Calculated properties

Formula  Symmetry  Case  Theory  Remark  Result
NiSi  Pnma  free-standing 1.19 nm diameter [100] nanowire, 48 atoms per repeat, as Ni24Si24  DFT-r2SCAN  this method missed its lab check on elements' work functions  work function Φ 4.78 eV
gas-phase reaction GaH2F → GaH + HF  -  -  r²SCAN-D4//PBE0-D3(BJ)  not checked against measurements  enthalpy change of the reaction at 298 K 177.9 kJ mol⁻¹
gaseous NiI2  -  name: nickel diiodide  ωB97M-V//ωB97X-D3(BJ)  not checked against measurements  vertical IE 9.43 eV; AEA 3.43 eV
monoclinic copper difluoride  P21/c, monoclinic  -  rev-vdW-DF2  not checked against measurements; open d shells are described poorly without a U  Gibbs free energy of formation at 200 °C from solid Cu and F2 gas at 1 bar (harmonic approximation) -1.322 eV per atom; Gibbs free energy of formation at 300 °C from solid Cu and F2 gas at 1 bar (harmonic approximation) -1.270 eV per atom; Gibbs free energy of formation at 400 °C from solid Cu and F2 gas at 1 bar (harmonic approximation) -1.219 eV per atom
non-crystalline In–Ga–Zn oxide with [In]:[Ga]:[Zn] = 1:1:2  -  In atom (with a share of the trapped electrons; neighbours O at 2.10, 2.10, 2.19 and 2.21 Å; nearest metal In at 2.78 Å; 2.6 Å from the defect) at an O vacancy holding one H (charge -1; as H on metal; the missing O was bonded to 3 In and 1 Zn; nearest metals Zn at 1.9 Å, In at 2.2 Å, In at 2.6 Å, In at 3.1 Å and Zn at 3.7 Å)  DFT-r2SCAN  such values missed their lab check, which had only other elements; a learned potential made the glass; metals trap two of the electrons, and in HSE06 such forms are almost never as stable as charge +1; includes a lasting rearrangement of the glass  ¹¹⁵In NMR quadrupolar coupling parameter C_Q 210 MHz; η_Q 0.25
an isolated pair of neutral K and Ru atoms  -  lowest electronic state found, spin-unrestricted  scalar-relativistic r²SCAN  -  twice the total spin projection (2S_z) at 1.2 Å 1; twice the total spin projection (2S_z) at 1.3 Å 1; twice the total spin projection (2S_z) at 1.4 Å 1; twice the total spin projection (2S_z) at 1.5 Å 1; twice the total spin projection (2S_z) at 1.6 Å 1; twice the total spin projection (2S_z) at 1.8 Å 1
an antiparallel bilayer of SnS2 in AbC AcB stacking  -  under a vertical pressure of 1 GPa, sites lettered from the bottom, anions in capitals  HSE06 on r²SCAN+rVV10 geometries  not checked against measurements  mean on-site electrostatic potential of the top layer with respect to that of the bottom layer 10.9 mV
dangling orbital on arsenic back-bonded to two Ga atoms close to where Al2O3 meets the As-terminated (001) face of GaAs  -  0.7 Å into the GaAs from interface 1, the upper As-terminated (001) face of GaAs against Al2O3, total charge 0, reaction: As• + H2 → As-H + H  RPBE  one path at one site in one model; the released atom ends up bonded, not free; not checked against measurements  formation energy of the initial state from the neutral dangling bond and gas-phase H2 0.56 eV; reaction energy at infinite separation of reactants and products 1.95 eV
hcp Ru (11-21)[1-100] symmetrical tilt grain boundary containing Ti  -  solute coverage of 1.19 nm⁻²  DFT-r2SCAN  this method missed its lab check  ΔE_seg of the lowest-energy segregation site vs. the most stable bulk Ru site (negative = favourable) -0.43 eV
Mo(110) surface reaction cyclo[CH2CH2CHCHCH]* → HCp* + H* (HCp = cyclopentadiene)  -  -  optB88-vdW//rev-vdW-DF2  not checked against measurements  ΔE of reaction with adsorbates at infinite separation -0.57 eV
cluster of 3 Al atoms on the bare GaAs(110) surface  -  unreacted with the surface  rev-vdW-DF2  the same calculation in r2SCAN+rVV10 missed its lab check; may include a change of the surface itself; an atom lies within the surface; the flat form isn't level  energy of the heaped or upright form less the flat-lying form 0.74 eV
clean C54 TiSi2(001) surface  -  surface Si atom (bonded to 4 Ti and 3 Si, and to Ge of the adsorbate; 0.1 Å below the adsorbate-free surface's top heavy atom; one of 2 alike) beside intact adsorbed GeH4, areal coverage of 0.64 per square nanometer  PBEsol ΔSCF on r²SCAN+rVV10 geometries  its lab check passed, but had no case like this; the thin slab distorts; the surface is metastable, as it has a lower form; partly dissociated, with a bond stretched by over 18%; at best metastable, as a reacted form is lower  Si 2p3/2 core-level binding energy relative to E_F (calibrated against one experimental peak) 99.29 eV; XPS chemical shift of Si 2p3/2 from the substrate component 0.14 eV